## CsRbLi2Br4 (Imm2), +2.4% shear strain between [100] and [010]
r2SCAN results
remark: doubtful
m$_h$* (harmonic average over directions): 1.320 mₑ